DFT results

Crystal & Symmetry & Theory & Theoretical density [g cm⁻³] & Formation energy ΔE$_{cp}$ relative to the most competing phases [meV per atom] & Crystal binding energy relative to isolated atoms [eV/atom] & DOS at E$_{F}$ [per eV per atom] \\
\hline
ordered CoSb$_{0.5}$As$_{0.5}$ & P-6m2 & r2SCAN+rVV10 & 8.78 & 108 & 4.03 & 0.59 \\